Computed values

cubic Rb<sub>2</sub>Te(111) covered by monoclinic V<sub>2</sub>O<sub>5</sub>(001) | r2SCAN+rVV10 | interface separation energy 1.09 J/m^2 | shortest interatomic distance across the interface 2.67 Å | potential step due to the interface dipole 3.88 eV
cubic NaBr(110) covered by tetragonal Th<sub>2</sub>N<sub>2</sub>Te(103) | r2SCAN+rVV10 | interface separation energy 0.574 J/m^2 | shortest interatomic distance across the interface 2.42 Å | potential step due to the interface dipole 0.616 eV
hexagonal In<sub>2</sub>Se<sub>3</sub>(10-10) covered by cubic SrTl(110) | r2SCAN+rVV10 (remark: this method failed a lab check: work of separation) | interface separation energy 1.38 J/m^2
Im-3m Na(110) on Pnnm CrB4(001) | r2SCAN+rVV10 | interface separation energy 1.64 J/m^2 | shortest interatomic distance across the interface 2.71 Å | Φ(Na) − Φ(CrB<sub>4</sub>) -1.95 eV
cubic LaCd(111) covered by fcc Pt(111) | r2SCAN+rVV10 | interface separation energy 3.92 J/m^2 | shortest interatomic distance across the interface 2.74 Å | Φ(Pt) − Φ(LaCd) 3.39 eV
CaFe2O4-type SrY<sub>2</sub>O<sub>4</sub>(001) covered by cubic BaTe(100) | r2SCAN+rVV10 | interface separation energy 0.718 J/m^2 | shortest interatomic distance across the interface 2.70 Å | potential step due to the interface dipole -0.00885 eV
tetragonal CaHCl(001) covered by cubic FeCo(110) | r2SCAN+rVV10 (remark: this method failed a lab check: work of separation) | interface separation energy 0.394 J/m^2
P63/mmc V2GaC(0001) on Fm-3m Ag(111) | r2SCAN+rVV10 | interface separation energy 3.54 J/m^2 | shortest interatomic distance across the interface 2.83 Å | Φ(V<sub>2</sub>GaC) − Φ(Ag) 0.419 eV